## the reaction Rh(C2H4)2(acac)* + H* → Rh(C2H4)2* + Hacac* on Rh(211), Hacac: acetylacetone (enol), acac: acetylacetonate
harmonic transition-state theory on r2SCAN+rVV10//rev-vdW-DF2 results
remark: the same calculation in rev-vdW-DF2 missed its lab check on barriers; only an estimate, as no saddle converged; the slab's lower magnetic state isn't used
log10 of the forward rate constant in s⁻¹ (200 °C, per site at unit coverages): -0.6
log10 of the forward rate constant in s⁻¹ (300 °C, per site at unit coverages): 2.0
log10 of the forward rate constant in s⁻¹ (400 °C, per site at unit coverages): 3.9